First-principles data

Mg2Zn3O5 in I-4m2 was studied in SevenNet-l3i5 (machine-learned potential), where its bulk modulus equals 125 GPa.

Within DFT (PBEsol), a (11-20)-oriented surface of rhombohedral Hg5Se2Te3 in #160 (9.0-Å-thick slab) is found to have a valence band maximum below the vacuum level of 5.0 eV.

A (001)-oriented surface of cubic rhodium in #225 (5.7-Å-thick slab) was studied in DFT (PBE), where its average DOS within approximately ±0.2 eV of the Fermi level equals 1.594 states/eV per atom.

Within PET-OMAD-S (machine-learned potential), trigonal HfTiC2 in #156 is found to have an atomic volume of 13 Å³/atom.

A 2D sheet of hexagonal boron nitride in #187 (4 layers thick) was studied in DFT (LDA) (remark: doubtful), where its E_vac − E_CBM equals 2.0 eV. Experimentally, BN (cubic, F-43m) has an electron affinity of -0.3 eV.

A (11-20)-oriented surface of rhombohedral PbSnSSe in #160 (10.5-Å-thick slab) was studied in hybrid DFT (HSE06), where its calculated band gap Eg equals 0.8 eV.

Within DFT (PBE), monoclinic SnGeSiN4 in #11 is found to have a formation energy of -0.2 eV/atom.

Within DFT (PBEsol), Sr6Ca5La3 in Pm is found to have an average DOS within approximately ±0.4 eV of the Fermi level of 1.556 states/eV per atom and a Sr3Ca4–Sr3La4 mixing energy (R3m endmembers as reference) of 65.41 meV per atom.

Within DFT (r2SCAN), a neutral W-on-Nb antisite in NbWS4 in P-6m2 (24-atom cell, from the pure elements) (remark: doubtful: it includes the strain energy of another functional's geometry) is found to have a defect formation energy of 0.6 eV.

The neutral V_P defect (site 4 of 5) in monoclinic In2Al3P5 in #8 (pure-element reservoirs, 30-atom supercell) was studied in PET-MAD-S 1.6 (machine-learned potential), where its defect formation energy equals 2.3 eV.

monoclinic Nb3Co8 in #12 was studied in DFT (PBE), where its atomic volume equals 12 Å³/atom.

Within PBE+D3(BJ), a neutral S-on-Se antisite (site 1 of 2) in Hf2SSe2Te in P3m1 (24-atom cell, from the pure elements) is found to have a defect formation energy of -0.5 eV.